## Ti3Ta2AlC2 (space group P3m1), on the lattice of Zr3Ta2AlC2
DFT-PBEsol results
density of states within about 0.2 eV of the Fermi level: 0.787 states/eV per atom
spin polarisation near the Fermi level: 13.32 %
elastic constant C11: 60.42 GPa
elastic constant C12: 190.5 GPa
elastic constant C13: 9.23 GPa
elastic constant C33: 107.5 GPa

## Co1 Ru4 V5 (space group P4/mmm)
DFT-PBEsol results
density of states within about 0.2 eV of the Fermi level: 1.339 states/eV per atom
spin polarisation near the Fermi level: -7.70 %
largest spin moment on one atom: 0.882 μB

## Cd1 Co1 (space group P6/mmm), up-up-down spin configuration
BLYP results
remark: doubtful
density of states within about 0.2 eV of the Fermi level: 1.554 states/eV per atom
spin polarisation near the Fermi level: -8.97 %

## Ga4 Hf1 Ti2 (space group Immm), P = 4 GPa
DFT-PBEsol results
density of states within about 0.2 eV of the Fermi level: 0.440 states/eV per atom